Ni4Au2Sn7 (C2/m), (100) surface, 6.6 Å film; WC; electronic density of states near the Fermi level (within about 0.2 eV) 0.635 states/eV per atom
Pd$_{8}$AgZn$_{2}$, film with its surfaces parallel to the (010) planes, about 10 Å thick (on the ordered crystal's own axes), with Ni for the outermost Pd; HSE06; electronic density of states near the Fermi level (within about 0.2 eV) 0.305 states/eV per atom; spin polarization around the Fermi energy -7.78 %; maximum spin magnetic moment on a single atom 0.988 μ_B
tetragonal LaCu$_{2}$GaSn(100) slab (P4/nmm), 8.7 Å film; r2SCAN+SOC; electronic density of states near the Fermi level (within about 0.2 eV) 0.662 states/eV per atom
orthorhombic BaPd$_{2}$Al$_{5}$(010) slab (Immm), 7.3 Å film; r2SCAN; electronic density of states near the Fermi level (within about 0.2 eV) 0.612 states/eV per atom
rhombohedral CsPtF$_{6}$(11$\bar{2}$0) slab (R$\bar{3}$m), 12.0 Å film; HSE06; electronic density of states near the Fermi level (within about 0.2 eV) 0.574 states/eV per atom
tetragonal Y$_{5}$PdCu$_{4}$ (P4/mmm); SOGGA; electronic density of states near the Fermi level (within about 0.2 eV) 0.655 states/eV per atom
MgRhZn (I4/mmm), (001) surface, 20.4 Å film; HSE06 (remark: doubtful); electronic density of states near the Fermi level (within about 0.2 eV) 0.319 states/eV per atom
rhombohedral V$_{4}$W(0001) slab (R$\bar{3}$m), 13.0 Å film; r2SCAN+SOC; electronic density of states near the Fermi level (within about 0.2 eV) 1.443 states/eV per atom
cubic MgZrRuRh(110) slab (F$\bar{4}$3m), 4.5 Å film; HSE03; electronic density of states near the Fermi level (within about 0.2 eV) 0.660 states/eV per atom
ZrFeRhGa (F-43m), (110) surface, 8.6 Å film; PBEsol; electronic density of states near the Fermi level (within about 0.2 eV) 0.704 states/eV per atom; spin polarization around the Fermi energy -50.60 %; maximum spin magnetic moment on a single atom 1.708 μ_B
cubic HgSnBi$_{2}$(110) slab (Fm$\bar{3}$m), 5.4 Å film; HSE06 (remark: doubtful); electronic density of states near the Fermi level (within about 0.2 eV) 0.275 states/eV per atom
IrNi5Zn4 (P4/mmm), (101) surface, 5.2 Å film; HSE06 (remark: doubtful: the cells may differ in a second way, such as a distortion that only some of them made, so their differences needn't come from the stated change); electronic density of states near the Fermi level (within about 0.2 eV) 0.522 states/eV per atom
tetragonal MnCo$_{5}$Zn$_{2}$(100) slab (I4/mmm), 4.0 Å film; r2SCAN; electronic density of states near the Fermi level (within about 0.2 eV) 0.559 states/eV per atom; spin polarization around the Fermi energy -38.04 %; maximum spin magnetic moment on a single atom 4.136 μ_B
HfTa$_{2}$Nb$_{2}$, film with its surfaces parallel to the (0001) planes, about 10 Å thick (on the ordered crystal's own axes), with Ti for the outermost Ta; rev-vdW-DF2; electronic density of states near the Fermi level (within about 0.2 eV) 1.727 states/eV per atom; spin polarization around the Fermi energy 3.49 %; maximum spin magnetic moment on a single atom 0.458 μ_B
rhombohedral Rh$_{2}$Co$_{4}$Pt (R3m); r2SCAN; electronic density of states near the Fermi level (within about 0.2 eV) 0.955 states/eV per atom; spin polarization around the Fermi energy -60.90 %; maximum spin magnetic moment on a single atom 2.116 μ_B
tetragonal Fe$_{6}$CoPt$_{2}$Ni (P4mm); r2SCAN+rVV10; electronic density of states near the Fermi level (within about 0.2 eV) 0.611 states/eV per atom; spin polarization around the Fermi energy -58.60 %; maximum spin magnetic moment on a single atom 3.326 μ_B
monoclinic Ta$_{2}$MoGe$_{2}$Si$_{4}$(001) slab (C2), 13.2 Å film; r2SCAN+SOC; electronic density of states near the Fermi level (within about 0.2 eV) 0.548 states/eV per atom
MnSbTe (P3m1), sheet, 3 layers; rev-vdW-DF2+SOC; electronic density of states near the Fermi level (within about 0.2 eV) 0.573 states/eV per atom; maximum spin magnetic moment on a single atom 3.034 μ_B; max. abs. orbital moment on a single atom 0.070 μ_B
hexagonal TiVMo$_{2}$N$_{4}$(11$\bar{2}$0) slab (P$\bar{6}$m2), 7.0 Å film; HSE12; electronic density of states near the Fermi level (within about 0.2 eV) 0.264 states/eV per atom
Sc2TiZn3 (P4/mmm), (110) surface, 9.1 Å film; PBEsol; electronic density of states near the Fermi level (within about 0.2 eV) 1.262 states/eV per atom
monoclinic ordered Ga$_{0.5}$Al$_{0.5}$As$_{0.5}$Sb$_{0.5}$(010) slab (Cm), 10.6 Å film; LDA (remark: doubtful); electronic density of states near the Fermi level (within about 0.2 eV) 0.353 states/eV per atom
Ag8In (I4/mmm), (100) surface, 17.3 Å film; mBEEF (remark: doubtful); electronic density of states near the Fermi level (within about 0.2 eV) 0.252 states/eV per atom
Cr (Im-3m); HSE06; electronic density of states near the Fermi level (within about 0.2 eV) 0.423 states/eV per atom; mean Fermi speed 7.432 10⁵ m/s
orthorhombic NaOsO$_{3}$(001) slab (Pnma), 10.6 Å film; r2SCAN; electronic density of states near the Fermi level (within about 0.2 eV) 0.404 states/eV per atom
tetragonal VPdAu(110) slab (I4mm), 13.6 Å film; r2SCAN; electronic density of states near the Fermi level (within about 0.2 eV) 0.734 states/eV per atom; spin polarization around the Fermi energy 52.57 %; maximum spin magnetic moment on a single atom 2.441 μ_B
Au$_{6}$Ag$_{5}$In, film with its surfaces parallel to the (001) planes, about 12 Å thick ({110} on the underlying tetragonal axes), with Cu for the outermost Au; WC (remark: doubtful); electronic density of states near the Fermi level (within about 0.2 eV) 0.306 states/eV per atom
trigonal Co$_{3}$AuSn$_{2}$(10$\bar{1}$0) slab (P$\bar{3}$m1), 7.5 Å film; LDA; electronic density of states near the Fermi level (within about 0.2 eV) 1.444 states/eV per atom; spin polarization around the Fermi energy -54.60 %; maximum spin magnetic moment on a single atom 1.566 μ_B
monoclinic Ta$_{2}$RuPt(001) slab (C2/m), 4.8 Å film; BEEF-vdW (remark: doubtful); electronic density of states near the Fermi level (within about 0.2 eV) 1.098 states/eV per atom
tetragonal V$_{3}$Cr$_{2}$Ru (P4/mmm); HISS; electronic density of states near the Fermi level (within about 0.2 eV) 0.515 states/eV per atom
RuZn$_{2}$Si, film with its surfaces parallel to the (10$\bar{1}$0) planes, about 10 Å thick (on the ordered crystal's own axes); HSE06 (remark: doubtful); electronic density of states near the Fermi level (within about 0.2 eV) 0.343 states/eV per atom
tetragonal YPd$_{5}$Al$_{2}$(100) slab (I4/mmm), 8.2 Å film; PBEsol (remark: doubtful); electronic density of states near the Fermi level (within about 0.2 eV) 0.407 states/eV per atom
tetragonal Mg$_{2}$RhAu(110) slab (P4/mmm), 13.7 Å film; WC; electronic density of states near the Fermi level (within about 0.2 eV) 0.341 states/eV per atom